the first intermediate in the aqueous cleavage of the Ge-Ge bond of Ge(GeH3)(OH)2-GeH3 (a cluster model of germanium) by HF with H3O⁺, 3 further explicit waters, etchant at 1 mol/L, its parts already together, associative path; at this point: adduct by ωB97M-V/SMD//B3LYP-D4 => Wiberg bond index (WBI) for the Ge-Ge bond to the departing group 0.93, IAO atomic charge at the Ge centre 0.90 e, IAO charge on the leaving Ge 0.32 e, Ge-F Wiberg bond order (new bond) 0.57
hydroxylated m-HfO2(-111) (2.3 terminal OH nm⁻², 2.3 bridging OH nm⁻²), reaction O-H* + HfCp2Cl2 → O-Hf(C5H5)2Cl* + HCl (first ligand exchange), 1.31 nm² cell by HSE06-D3(BJ)//r²SCAN+rVV10 (remark: r2SCAN+rVV10 missed its lab check on barriers; a higher saddle may lie on the way; a lower path may exist; no saddle was found; the reference surface relaxed to a lower form; the surface rearranged as it relaxed) => barrier height with respect to the start of the path 1.77 eV
AlRh (Pm-3m, cubic), freestanding 0.63-nm-thick (110)-oriented thin film, 3 atomic layers, 300 K, current along [001], by projection on atomic spheres by r²SCAN => G_layer/G_total (ballistic, layer 1 from the top, Al/Rh) 37.4 %, G_layer/G_total (ballistic, layer 2 from the top, Al/Rh) 25.2 %
dissociative electron attachment to gas-phase RuFCl2 yielding F⁻ and RuCl2 by CCSD(T)//ωB97X-D3(BJ) (remark: not checked against measurements) => 0 K thermochemical limit for the reaction -0.08 eV
gaseous InF(NH2), name: amidofluoroindium by PBE0-D3(BJ)//ωB97X-D3(BJ) (remark: not checked against measurements) => IE_v 8.82 eV, adiabatic ionization potential 7.76 eV, EA_v 1.90 eV, adiabatic electron affinity 2.28 eV, vertical detachment energy (VDE) of the anion 2.56 eV
gaseous HfF4, name: hafnium tetrafluoride by CCSD(T)//ωB97X-D3(BJ) (remark: not checked against measurements) => IE_v 15.42 eV, adiabatic ionization potential 14.34 eV, adiabatic electron affinity 0.41 eV, vertical detachment energy (VDE) of the anion 2.05 eV
scission of surface-bound SiH(CH3)3 into surface-bound SiH(CH3)2 and CH3 on Co(0001) by r²SCAN+rVV10//rev-vdW-DF2 (remark: not checked against measurements) => reaction energy at infinite separation of the adsorbed species -1.17 eV
Cu substituting for Si at the Σ7 (321)[-111] symmetric tilt grain boundary in diamond-cubic Si, substituting on the most open Si site, charge 0, one solute atom per 1.66 nm² by r²SCAN (remark: not checked against measurements) => solute segregation energy, referenced to a substitutional site in bulk Si (negative values favour segregation) -0.69 eV
gaseous GeH(NH2)3, name: triaminogermane by CCSD(T)//ωB97X-D3(BJ) (remark: not checked against measurements) => IE_v 9.28 eV, adiabatic ionization potential 8.71 eV
the reaction BH2N(C(CH3)(NCH3))(CH3)* → Me-amd* + BH2* on Ru(10-15), Me-amd: N,N'-dimethylacetamidinate by r²SCAN+rVV10//rev-vdW-DF2 (remark: not checked against measurements) => reaction energy at infinite separation of the adsorbed species -0.37 eV
the reaction N2* → 2 N* on Al-terminated γ-TiAl(110) by harmonic transition-state theory on r²SCAN+rVV10//rev-vdW-DF2 (remark: the same calculation in rev-vdW-DF2 missed its lab check on barriers; the slab's lower magnetic state isn't used) => log10 of the forward rate constant in s⁻¹ at 200 °C 9.3, log10 of the forward rate constant in s⁻¹ at 300 °C 10.0, log10 of the forward rate constant in s⁻¹ at 400 °C 10.4, log10 of the reverse rate coefficient in s⁻¹ per surface site at 300 °C, for unit coverages of the reacting species -18.6, log10 of the probability of reaction per surface impingement from the gas at 300 °C 0.0
gaseous tBuF, name: tert-butyl fluoride by r²SCAN-D4//ωB97X-D3(BJ) => adiabatic ionization potential 10.06 eV